At the PET-OMat-S (machine-learned potential) level, rhombohedral Zn$_{2}$Cd$_{2}$S$_{3}$Te (R3m) shows a single-crystal elastic constant C44 of 14.45 GPa, a Voigt-Reuss-Hill Poisson ratio ν$_{VRH}$ of 0.341, an aggregate compressional wave velocity V$_{P}$ of 3.955 km/s, a transverse elastic wave velocity in the polycrystal of 1.942 km/s and an elastic Debye temperature θ$_{D}$ of 221.4 K.

According to HSE06 hybrid DFT, a (010)-oriented orthorhombic barium magnesium tetrafluoride surface (Cmc2$_{1}$) (7.3 Å film) has a mean nearest-neighbor separation of 2.075 angstrom, a separation of the film's two opposite outermost atomic planes of 5.521 angstrom and a minimum nearest-neighbour distance of 1.924 angstrom.

According to HSE06+D3(BJ), Be substituting for Si in orthorhombic silicon(IV) selenide (1 in 12) (remark: doubtful: it includes the strain energy of another functional's geometry) has a substitution energy E$_{sub}$ of 2.4 eV.

According to r2SCAN meta-GGA, monoclinic Ni$_{8}$Fe$_{4}$Y (C2/m) has a lattice parameter a of 9.525 angstrom, a cell length b of 8.290 angstrom and a unit cell dimension c of 4.690 angstrom.

According to r2SCAN meta-GGA, a (10-10)-oriented rhombohedral Al$_{2}$PtSr surface (R-3m) (9.9 Å film) has a mean nearest-neighbor separation of 2.666 angstrom, a separation of the film's two opposite outermost atomic planes of 8.865 angstrom and a minimum nearest-neighbour distance of 2.433 angstrom.

At the r2SCAN meta-GGA level, the (110) surface of Ag2SnTe3 (Cmc21) (13.5 Å film) shows an electron affinity of 4.4 eV.

At the HSE06 hybrid DFT level, a (001)-oriented tetragonal Ni$_{2}$Cr surface (I4/mmm) (5.3 Å film) shows a WF of 4.1 eV.

According to r2SCAN meta-GGA, monoclinic LiRbCsSb (P2$_{1}$/m) has an electron effective mass of 0.21 m_0.

At the BEEF-vdW level, a (001)-oriented orthorhombic chromium tetraboride surface (Pnnm) (8.5 Å film) (remark: doubtful: it includes the strain energy of another functional's geometry) shows a surface energy per unit area of 3.3 J m⁻².

According to DFT-LDA, a (110)-oriented tetragonal ZnCo$_{3}$ surface (P4/mmm) (8.9 Å film) (remark: doubtful: it includes the strain energy of another functional's geometry) has a surface energy per unit area of 2.6 J m⁻².

According to r2SCAN+D3(BJ), the (10-10) surface of Sc4Zn3Si (R-3m) (4.0 Å film) has a WF of 3.5 eV.

According to HSE06 hybrid DFT, Zn substituting for Ag (5-fold site) in tetragonal Al$_{4}$InAg$_{3}$La$_{2}$ (P-4m2) (1 in 12) has a substitution energy E$_{sub}$ of -0.2 eV.

At the r2SCAN meta-GGA level, tetragonal Pt$_{3}$NiTa$_{8}$ (P422) shows a transverse elastic wave velocity in the polycrystal of 2.534 km/s and an elastic Debye temperature θ$_{D}$ of 327.6 K.

According to HSE06 hybrid DFT, P substituting for S (next to 2 S) in monoclinic TlNaS$_{3}$ (Cm) (1 in 18) has a calculated max. energy gap near E$_{F}$ of 1.345 eV, a calculated electronic gap between occupied and empty levels of 1.345 eV, a net magnetic moment of the simulation cell (spin only) of 1 μ_B and a maximum site-projected spin moment of 0.257 μ_B.

According to rVV10, Bi substituting for Ta (next to 4 S and 2 Se) in orthorhombic MoTa$_{3}$S$_{6}$Se$_{2}$ (Imm2) (1 in 6) (remark: doubtful: the cells may differ in a second way, such as a distortion that only some of them made, so their differences needn't come from the stated change) has an electronic DOS in a window of about ±0.4 eV centered on the Fermi energy of 0.536 states/eV per atom.

According to HSE06 hybrid DFT, As substituting for N in hexagonal Sc$_{3}$GeN$_{2}$ (P6$_{3}$/mmc) (1 in 12) has a substitution energy E$_{sub}$ of 3.2 eV.